Computed values

* TaVCo (#46): r²SCAN calculated band gap 0.0 eV
* Ti2Pt6CuAg3 (#8): r²SCAN+SOC formation energy -0.4 eV per atom
* HfSiC2 (#26): OFR2 (remark: doubtful) hole mass (harmonic mean over directions) 0.448 m_e
* NiIn4 (#166), Mg(In) (12-fold site), 1 in 28: r²SCAN+rVV10 (remark: doubtful: the cells may differ in a second way, such as a distortion that only some of them made, so their differences needn't come from the stated change) density of states within about 0.4 eV of the Fermi level 0.416 states/eV per atom
* Ge2SiN4 (I-42d), Al substituting for Ge, 25% Al: GGA-PBEsol net spin moment of the cell 1 μB, largest spin moment on one atom 0.100 μB
* Ni5AsTe2 (I4/mmm), sheet, 1 layer: rMS-RPBEl density of states within about 0.2 eV of the Fermi level 0.686 states/eV per atom
* Fe8Al (#139): HSE06 density of states within about 0.4 eV of the Fermi level 0.375 states/eV per atom, spin polarisation near the Fermi level -45.41 %, largest spin moment on one atom 2.985 μB
* CdZn2Te3 (#20), Ga(Zn) (site 2 of 2), 1 in 8: GGA-PBEsol (remark: doubtful: it relaxed to a cell whose proportions differ from the given one's by over 8%) substitution energy 0.9 eV